DFT results

With PBE0-D3(BJ)//ωB97X-D3(BJ), we obtain for the Al⁻ + SiH3 channel in DEA to Al(SiH3) in the gas phase (remark: not checked against measurements) a thermodynamic energy threshold E_thr at 0 K of 1.85 eV.

With B2GP-PLYP-D3(BJ)//ωB97X-D3(BJ), we obtain for the gas-phase dissociative ionization e⁻ + GeMe2(NMe2) → GeMe(NMe2)⁺ + CH3 + 2 e⁻ (remark: not checked against measurements) a thermodynamic energy threshold E_thr at 0 K of 9.19 eV.

With PBE0-D3(BJ)//ωB97X-D3(BJ), we obtain for the loss of H⁻ from BH2(OH) on gas-phase electron attachment to leave neutral BH(OH) (remark: not checked against measurements) a thermodynamic energy threshold E_thr at 0 K of 3.66 eV.

Calculations on the gas-phase dissociative electron attachment e⁻ + Nb(SH)2 → Nb(SH) + SH⁻ with PBE0-D3(BJ)//ωB97X-D3(BJ) (remark: not checked against measurements) yield a thermodynamic energy threshold E_thr at 0 K of 1.45 eV.

Calculations on the gas-phase ion-pair formation e⁻ + PtMe3 → PtMe2⁺ + CH3⁻ + e⁻ with CCSD(T)//ωB97X-D3(BJ) (remark: not checked against measurements) yield a thermodynamic energy threshold E_thr at 0 K of 9.60 eV.

Calculations on the gas-phase dissociative ionization e⁻ + BMe3(NCMe) → BMe2(NCMe)⁺ + CH3 + 2 e⁻ (NCMe: acetonitrile) with B2GP-PLYP-D3(BJ)//ωB97X-D3(BJ) (remark: not checked against measurements) yield a thermodynamic energy threshold E_thr at 0 K of 8.28 eV.

Calculations on the gas-phase dissociative ionization e⁻ + GaMe2(SMe) → GaMe(SMe)⁺ + CH3 + 2 e⁻ with r²SCAN-D4//ωB97X-D3(BJ) (remark: not checked against measurements) yield a thermodynamic energy threshold E_thr at 0 K of 9.40 eV.

Calculations on the gas-phase dissociative electron attachment e⁻ + HfCl2 → HfCl⁻ + Cl with B2GP-PLYP-D3(BJ)//ωB97X-D3(BJ) (remark: not checked against measurements; spin-contaminated) yield a thermodynamic energy threshold E_thr at 0 K of 4.88 eV.

Calculations on the gas-phase dissociative ionization e⁻ + Ru(dmbd)(CO) → Ru(dmbd)⁺ + CO + 2 e⁻ (dmbd: 2,3-dimethylbutadiene) with r²SCAN-D4//ωB97X-D3(BJ) (remark: not checked against measurements) yield a thermodynamic energy threshold E_thr at 0 K of 8.63 eV.

With r²SCAN-D4//ωB97X-D3(BJ), we obtain for the gas-phase ion-pair formation e⁻ + ZrCl3(OEt) → ZrCl3⁻ + OEt⁺ (rearranged) + e⁻ (remark: not checked against measurements; a ground state's spin is unsure) a thermodynamic energy threshold E_thr at 0 K of 9.98 eV.

Calculations on the gas-phase reaction e + ZrOCl → ZrCl + O⁺ + 2e with CCSD(T)//ωB97X-D3(BJ) (remark: not checked against measurements; a large triples correction; a ground state's spin is unsure) yield a thermodynamic energy threshold E_thr at 0 K of 21.59 eV.

With PBE0-D3(BJ)//ωB97X-D3(BJ), we obtain for the gas-phase ion-pair formation e⁻ + Mo(NtBu)2(OH) → Mo(NtBu)(OH)⁻ + NtBu⁺ (rearranged) + e⁻ (remark: not checked against measurements) a thermodynamic energy threshold E_thr at 0 K of 9.58 eV.

With r²SCAN-D4//ωB97X-D3(BJ), we obtain for the gas-phase dissociative ionization e⁻ + AlMeCl2 → AlMeCl + Cl⁺ + 2 e⁻ (remark: not checked against measurements) a thermodynamic energy threshold E_thr at 0 K of 18.05 eV.

Calculations on the gas-phase ion-pair process e⁻ + V(SH)3 → V(SH)2⁺ + SH⁻ + e⁻ with r²SCAN-D4//ωB97X-D3(BJ) (remark: not checked against measurements) yield a thermodynamic energy threshold E_thr at 0 K of 8.72 eV.

With ωB97M-V//ωB97X-D3(BJ), we obtain for the gas-phase dissociative ionization e⁻ + GeH2MeCl → GeH2Me⁺ + Cl + 2 e⁻ (remark: not checked against measurements) a thermodynamic energy threshold E_thr at 0 K of 11.49 eV.

With B2GP-PLYP-D3(BJ)//ωB97X-D3(BJ), we obtain for the gas-phase dissociative ionization e⁻ + RuCp(allyl) → RuCp⁺ + allyl + 2 e⁻ (remark: not checked against measurements) a thermodynamic energy threshold E_thr at 0 K of 9.70 eV.